Relaxed structures from a DFT study of a Si vacancy near the interface of SiO2 on Si(111)

They can include metastable forms and reference structures, such as a clean host or a free molecule. Learned potentials proposed many of the starting structures, and made any amorphous part.

A periodic cell (H12O170Si363), relaxed in HSE06:
545
Lattice="11.5491 13.3358 0 -11.5491 13.3358 0 -0.2515 0.7446 30.4363" pbc="T T T"
Si -2.047 16.991 0.442
Si -1.994 3.582 0.563
Si -3.625 13.55 0.649
Si -0.084 0.266 0.703
Si 0.043 6.825 0.71
Si 3.758 6.925 0.728
Si -5.885 10.338 0.681
Si -1.884 10.262 0.7
Si 5.58 10.329 0.716
Si 7.542 13.516 0.666
Si 2.026 16.903 0.708
Si 0.039 20.262 0.734
Si -1.965 23.595 0.688
Si 1.881 23.608 0.732
Si 1.989 3.409 0.756
Si 1.801 10.264 0.752
Si -7.653 13.702 0.782
Si 3.554 13.732 0.825
Si -5.836 16.904 0.83
Si 5.667 16.902 0.848
Si -3.935 20.195 0.842
Si 3.79 20.276 0.75
Si -3.898 6.838 0.856
Si -0.047 15.796 0.878
Si -3.909 9.168 1.356
Si 7.585 9.171 1.368
Si -9.634 12.512 1.441
Si -3.837 15.794 1.413
Si 7.645 15.773 1.402
Si -1.924 19.146 1.447
Si -0.068 2.483 1.456
Si 1.922 5.678 1.474
Si -1.923 5.758 1.489
Si -0.044 9.04 1.495
Si 3.733 9.147 1.535
Si -7.751 9.165 1.52
Si -5.676 12.525 1.474
Si -1.558 12.459 1.495
Si 1.488 12.483 1.492
Si 5.544 12.52 1.517
Si 9.524 12.469 1.482
Si 1.91 19.119 1.526
Si -0.044 22.49 1.496
Si -5.874 19.135 1.576
Si 5.683 19.135 1.587
Si -7.684 15.806 1.762
Si 3.784 15.837 1.794
Si -0.059 15.697 3.501
Si -0.063 2.464 3.829
Si 1.886 5.741 3.842
Si -1.95 5.766 3.844
Si -3.915 9.125 3.753
Si -0.062 9.098 3.849
Si 7.626 9.132 3.761
Si -1.943 12.429 3.815
Si 1.831 12.438 3.829
Si -9.675 12.476 3.811
Si -5.806 12.474 3.831
Si 9.555 12.458 3.834
Si -3.862 15.781 3.79
Si 7.65 15.777 3.79
Si -1.946 19.1 3.802
Si -0.06 22.461 3.844
Si -7.756 9.129 3.863
Si 3.779 9.115 3.874
Si 5.678 12.472 3.863
Si -5.85 19.128 3.907
Si 1.876 19.093 3.867
Si 5.695 19.13 3.916
Si -7.73 15.793 4.049
Si 3.78 15.795 4.071
Si -1.931 14.667 4.544
Si -0.049 17.907 4.509
Si -3.898 4.667 4.601
Si -5.821 8.031 4.632
Si -2.002 8.003 4.601
Si 1.86 7.976 4.621
Si 5.724 8.027 4.633
Si -3.89 11.331 4.584
Si 3.764 11.343 4.636
Si 7.625 11.342 4.599
Si -7.751 11.366 4.615
Si 1.796 14.661 4.603
Si 9.564 14.681 4.617
Si -3.887 18.008 4.587
Si -1.997 21.341 4.58
Si 1.862 21.336 4.617
Si -0.055 24.693 4.605
Si -0.043 4.666 4.651
Si 3.795 4.692 4.724
Si -0.059 11.317 4.665
Si -9.701 14.675 4.662
Si -5.771 14.674 4.664
Si 5.744 14.676 4.675
Si 3.786 18.033 4.731
Si -1.961 14.684 6.922
Si -3.894 18.02 6.947
Si -0.056 17.972 6.897
Si -3.903 4.68 6.96
Si -0.054 4.678 6.999
Si 3.793 4.69 7.05
Si -5.826 8.031 6.987
Si -1.997 8.009 6.973
Si 1.862 7.995 6.974
Si 5.72 8.028 6.989
Si -3.895 11.339 6.951
Si -0.067 11.329 7.006
Si 7.633 11.339 6.962
Si -7.759 11.36 6.979
Si 3.768 11.35 6.995
Si -9.703 14.674 7.017
Si -5.802 14.673 7.006
Si 1.818 14.674 6.973
Si 5.73 14.673 7.015
Si 9.558 14.683 6.978
Si -1.994 21.346 6.951
Si 1.863 21.346 6.964
Si -0.066 24.69 6.963
Si 3.785 18.029 7.053
Si -3.875 13.559 7.741
Si -1.978 16.9 7.725
Si -0.062 20.212 7.704
Si 1.853 23.57 7.741
Si -0.082 0.227 7.786
Si -1.988 3.572 7.757
Si 1.862 3.568 7.791
Si -3.916 6.9 7.773
Si -0.064 6.905 7.766
Si 3.794 6.918 7.783
Si -1.991 10.227 7.78
Si 1.852 10.214 7.769
Si 5.708 10.249 7.772
Si -5.827 10.254 7.761
Si -7.752 13.579 7.78
Si -0.083 13.555 7.783
Si 3.771 13.581 7.761
Si 7.647 13.553 7.774
Si -5.807 16.908 7.755
Si 1.848 16.896 7.763
Si 5.731 16.908 7.762
Si -3.911 20.238 7.766
Si 3.792 20.26 7.775
Si -1.986 23.57 7.751
Si -1.993 3.583 10.105
Si 1.858 3.578 10.136
Si -3.921 6.91 10.138
Si -0.057 6.912 10.126
Si 3.788 6.914 10.129
Si -1.992 10.241 10.142
Si 1.839 10.216 10.119
Si 5.707 10.25 10.13
Si -5.835 10.253 10.12
Si -7.763 13.582 10.146
Si -3.9 13.562 10.097
Si -0.093 13.562 10.139
Si 3.773 13.583 10.132
Si 7.633 13.556 10.124
Si -5.809 16.913 10.1
Si -1.986 16.915 10.078
Si 1.849 16.908 10.113
Si 5.735 16.911 10.104
Si -3.917 20.246 10.133
Si -0.056 20.233 10.078
Si 3.787 20.25 10.119
Si -1.989 23.578 10.119
Si 1.839 23.563 10.095
Si -0.092 26.9 10.142
Si -0.081 2.467 10.885
Si -1.981 5.809 10.894
Si 1.871 5.801 10.924
Si -7.774 9.141 10.87
Si -3.913 9.14 10.919
Si 3.775 9.136 10.895
Si -9.704 12.443 10.878
Si 1.842 12.439 10.879
Si -5.826 12.47 10.917
Si 5.703 12.467 10.929
Si -7.741 15.833 10.885
Si -3.89 15.782 10.871
Si -0.085 15.799 10.88
Si 3.8 15.831 10.875
Si 7.65 15.781 10.886
Si -5.848 19.123 10.912
Si -1.974 19.138 10.874
Si 1.867 19.13 10.898
Si 5.698 19.121 10.91
Si -0.08 22.446 10.917
Si -3.91 22.478 10.912
Si -0.083 9.117 10.953
Si -2.015 12.458 10.957
Si 9.534 12.454 10.954
Si -0.079 2.476 13.225
Si -1.969 5.821 13.243
Si 3.762 9.141 13.235
Si -9.721 12.43 13.223
Si 1.827 12.428 13.223
Si -3.884 15.783 13.221
Si -0.085 15.806 13.223
Si 7.66 15.782 13.233
Si -7.734 15.867 13.231
Si 3.812 15.863 13.222
Si -1.96 19.148 13.226
Si 3.763 22.476 13.208
Si 1.879 5.809 13.289
Si -3.913 9.149 13.278
Si -0.103 9.114 13.33
Si -5.838 12.476 13.284
Si -2.048 12.473 13.329
Si 5.695 12.473 13.299
Si 9.503 12.469 13.326
Si -5.861 19.118 13.273
Si 1.875 19.135 13.262
Si 5.687 19.113 13.269
Si -0.099 22.446 13.302
Si -3.912 22.485 13.275
Si -9.662 14.693 13.839
Si 1.884 14.692 13.828
Si -5.856 8.027 13.943
Si -3.882 18.017 13.924
Si 7.663 18.015 13.938
Si -0.054 4.692 14.028
Si 5.696 8.029 13.96
Si -7.777 11.348 14.005
Si 3.757 11.348 14.039
Si -5.832 14.729 14.006
Si 5.71 14.727 14.017
Si -0.048 18.019 14.026
Si 1.868 21.356 14.039
Si -2.041 8.003 14.148
Si 1.865 8.03 14.074
Si -0.123 11.356 14.059
Si -1.979 14.71 14.115
Si 9.577 14.709 14.101
Si -2.035 21.332 14.123
Si -0.121 24.687 14.057
Si -3.959 11.338 14.177
Si 7.586 11.34 14.176
Si 3.767 18.048 14.175
Si -7.777 18.051 14.193
Si -9.627 14.676 16.122
Si 1.917 14.669 16.108
Si -3.865 17.989 16.237
Si -5.864 8.029 16.257
Si 5.684 8.035 16.279
Si -7.815 11.34 16.347
Si -5.845 14.746 16.346
Si 7.686 17.987 16.253
Si -0.026 4.711 16.375
Si 1.866 8.048 16.433
Si 3.712 11.345 16.391
Si -0.194 11.357 16.413
Si 5.706 14.743 16.361
Si -0.013 18.024 16.378
Si 1.876 21.366 16.394
Si -0.188 24.686 16.419
Si -1.959 14.739 16.51
Si 9.607 14.74 16.488
Si -2.075 21.267 16.52
Si -2.085 7.948 16.551
Si -4.01 11.319 16.595
Si 7.536 11.322 16.596
Si -7.783 18.067 16.646
Si 3.765 18.06 16.623
Si -7.755 13.577 17.018
Si 0.056 13.613 17.048
Si 3.785 13.59 17.037
Si 1.734 10.288 17.139
Si -11.485 13.614 17.059
Si -3.96 13.63 17.147
Si 7.614 13.638 17.138
Si 1.764 23.61 17.073
Si 1.806 3.445 17.155
Si -1.937 3.673 17.236
Si -4.11 6.782 17.164
Si -0.05 6.925 17.183
Si 1.828 16.757 17.162
Si -5.749 16.972 17.159
Si -1.942 17.016 17.232
Si 5.793 16.974 17.16
Si -4.103 20.115 17.16
Si -0.036 20.246 17.156
Si 3.838 7.058 17.326
Si -6 10.148 17.256
Si -2.065 10.172 17.331
Si 5.538 10.159 17.273
Si 3.846 20.383 17.303
Si -2.075 23.485 17.306
H -7.805 13.609 18.498
H 3.713 13.657 18.517
O -11.023 13.791 18.643
O 0.545 13.759 18.622
O 1.496 2.99 18.729
O -4.657 6.46 18.712
O 1.596 16.262 18.738
O -4.627 19.78 18.713
O 1.673 23.67 18.704
O 1.551 10.358 18.768
O -4.192 13.825 18.767
O 7.452 13.877 18.758
O -5.389 17.195 18.763
O 6.112 17.214 18.771
O -1.827 3.906 18.875
O 4.111 7.469 18.927
O -6.311 9.85 18.869
O 5.207 9.876 18.885
O -1.832 17.273 18.867
O 4.13 20.782 18.904
O -1.985 10.008 18.985
O -2.043 23.27 18.954
Si 0.153 6.836 19.515
Si 0.143 20.19 19.488
Si 1.169 14.926 19.554
Si -10.375 14.966 19.552
Si -4.981 18.491 19.659
Si 6.544 18.505 19.659
Si -7.015 8.736 19.842
H 1.209 5.871 19.889
Si 4.489 8.769 19.858
H 1.166 19.214 19.932
O -1.302 6.266 20.049
O -1.333 19.657 20.002
O 0.581 21.666 20.05
O 0.559 8.305 20.13
O -3.637 11.656 20.108
O 7.983 11.696 20.074
Si -3.571 13.262 20.127
Si 7.99 13.3 20.146
Si 1.614 22.921 20.124
Si -2.037 4.817 20.209
Si 1.545 9.601 20.189
Si -2.023 18.189 20.2
O -2.042 13.737 20.257
O -9.024 14.454 20.273
Si -2.658 10.406 20.402
O 9.475 13.839 20.421
O 2.409 14.315 20.391
Si -2.669 23.727 20.373
O -3.629 4.902 20.459
O 3.087 9.24 20.512
O -3.615 18.233 20.487
O 3.137 22.542 20.502
O 0.025 15.271 20.635
O 0.107 1.895 20.728
O -6.247 18.686 20.664
O 5.305 18.704 20.698
O -6.017 8.51 21.122
O 5.473 8.555 21.146
O -3.552 9.234 21.052
O -3.618 22.63 21.072
O 1.107 24.012 21.191
O 1.043 10.641 21.317
O 7.044 13.786 21.317
O -4.354 13.837 21.379
Si -0.996 14.253 21.363
O -1.504 24.045 21.424
O -1.427 4.152 21.529
O -1.549 10.779 21.5
Si 10.618 14.242 21.473
O -6.791 14.729 21.539
O -1.329 17.565 21.502
O 4.615 14.662 21.649
Si -8.385 14.822 21.701
Si 3.025 14.773 21.805
O -0.197 12.972 21.931
Si -4.833 9.164 22.041
Si -0.128 24.623 22.01
O -0.188 26.234 21.959
Si 6.649 9.224 22.058
Si -0.171 11.364 22.091
O 2.63 16.321 22.089
O -8.811 16.322 22.152
Si -6.401 18.864 22.267
Si 5.173 18.873 22.304
Si -5.516 14.237 22.381
Si 5.971 14.241 22.386
O 1.321 6.747 22.547
O -1.71 15.152 22.514
O -5.23 10.628 22.606
O 6.236 10.685 22.626
O 1.508 20.692 22.603
O -4.912 6.085 22.692
O 3.883 6.452 22.721
O 10.039 15.134 22.7
O -4.973 19.492 22.651
Si -1.174 16.662 22.821
O 3.946 19.836 22.769
Si -1.098 3.366 22.884
H 0.516 7.119 22.905
O -8.903 13.8 22.852
H 0.771 21.125 23.035
O 2.455 13.891 23.057
O -6.464 17.477 23.096
O 0.449 3.458 23.231
O 6.607 15.444 23.234
O 5.041 17.5 23.151
O -5.932 12.998 23.296
O 0.337 16.494 23.29
O -4.434 8.402 23.433
O 5.641 13.065 23.407
O -4.957 15.385 23.351
Si 2.005 3.417 23.539
Si 1.893 16.791 23.455
Si 2.517 19.854 23.549
O -4.515 21.8 23.453
O 0.029 24.141 23.531
Si 2.503 6.362 23.587
O -0.058 11.057 23.664
O 2.089 18.329 23.75
Si -5.487 11.578 23.881
Si 6.025 11.61 23.93
Si -4.512 6.899 24.013
O -1.89 17.398 24.049
Si -4.569 20.278 23.984
O -1.805 4.06 24.143
O 2.441 4.841 24.111
Si -5.566 16.637 24.138
Si 6.011 16.639 24.114
Si -9.271 14.06 24.414
O -3.146 19.728 24.55
Si 2.281 14.281 24.642
O -3.116 6.344 24.652
O -10.786 13.608 24.682
O -9.194 15.65 24.667
O 2.452 15.89 24.684
O 7.256 17.415 24.748
O -6.716 11.074 24.792
O 4.776 11.161 24.844
O -4.345 17.459 24.759
O 2.297 7.258 24.931
O -4.195 11.75 24.857
O 7.336 11.71 24.887
H 9.871 13.103 24.895
O 2.315 24.223 24.943
O 2.242 11.189 25
Si -2.925 18.167 24.982
Si 0.74 23.909 24.951
Si -2.885 4.776 25.07
Si 0.681 10.816 25.071
O -5.763 19.981 25.055
O 5.81 19.989 25.06
O 2.403 20.449 25.063
O 0.823 13.966 25.247
O 0.621 22.344 25.287
O 0.619 9.238 25.367
O -8.234 13.259 25.356
O 5.143 16.13 25.372
O -6.478 16.17 25.386
O 3.406 13.459 25.473
H -1.62 13.564 25.465
Si -7.989 11.675 25.579
Si 3.552 11.85 25.644
Si -0.422 26.395 25.638
O 0.019 24.873 26.026
Si 1.455 8.05 26.062
Si 1.483 21.257 26.115
O 0.002 11.732 26.224
Si -0.357 13.325 26.161
Si -4.011 11.959 26.454
Si 7.55 11.973 26.472
O -2.476 18.094 26.529
O -2.465 4.614 26.626
Si -5.809 19.615 26.637
Si 5.751 19.629 26.639
O 7.541 13.543 26.842
O 0.324 7.213 26.892
O -2.614 11.292 26.926
O 8.954 11.306 26.92
O -4.063 13.517 26.861
Si -6.425 16.583 26.948
Si 5.192 16.591 26.917
O 10.994 13.949 26.967
O -5.747 18.053 27.032
O 5.863 18.063 26.997
O 0.336 20.467 26.965
O -4.516 7.084 27.172
O 2.483 8.609 27.177
O -5.184 11.21 27.238
O -7.775 11.445 27.171
O 3.769 11.542 27.221
O -4.492 20.362 27.154
O 2.467 21.906 27.223
O 4.376 6.817 27.276
O 6.371 11.282 27.299
O 4.375 20.122 27.29
O -3.043 15.78 27.576
O -7.885 16.632 27.607
O 3.737 16.647 27.57
O -0.49 13.968 27.667
O -0.564 3.148 27.792
O -0.911 9.395 27.838
O -5.591 15.479 27.778
O 6.009 15.502 27.763
O -0.663 16.664 27.797
Si -2.206 17.132 27.794
O -0.909 22.711 27.803
Si -2.085 3.686 27.9
Si -4.182 14.716 27.931
O -9.945 15.078 27.943
O 8.573 15.691 27.86
Si 3.766 8.103 28.014
O -6.669 9.221 28.045
O 4.877 9.264 28
Si -6.527 10.822 27.999
Si 5.011 10.868 28.018
Si 7.358 14.667 27.986
Si 3.765 21.401 28.043
Si 0.005 1.65 28.052
O -2.075 7.066 28.053
Si -0.639 7.802 28.059
Si -2.231 10.289 28.13
O 1.555 15.383 28.063
O -2.071 20.395 28.134
Si -0.632 21.127 28.09
Si -2.229 23.606 28.101
O -3.472 22.575 28.238
Si -3.563 7.641 28.309
O -3.463 9.25 28.322
Si -3.574 20.968 28.297
Si -0.001 15.325 28.425
Si -8.819 15.939 28.712
Si 2.8 16.12 28.749
O -2.564 17.791 29.234
O -2.282 4.411 29.34
O -3.994 14.175 29.442
O -0.432 1.085 29.5
O 0.015 7.562 29.51
O 3.394 7.711 29.523
O -2.056 11.132 29.49
O 5.068 11.342 29.547
O -6.442 11.351 29.514
O 7.317 14.03 29.467
O 0.039 20.958 29.541
O 3.399 21 29.55
O -2.073 24.421 29.481
O 2.022 3.772 29.601
O -7.981 14.886 29.624
O 2.28 17.42 29.579
O -4.228 7.195 29.693
H 1.582 10.98 29.697
O 3.479 14.974 29.687
O -4.29 20.585 29.674
H 1.64 24.309 29.677
H -6.251 17.66 29.787
H 5.265 17.66 29.804
O -0.259 15.386 30.055
